Formula	Symmetry	Theory	Shear modulus of elasticity [GPa]	Young modulus [GPa]
Sc2ZrN3	Immm	r²SCAN+rVV10	179	428
Ca4RhZn	F-43m	DFT-r2SCAN	15	39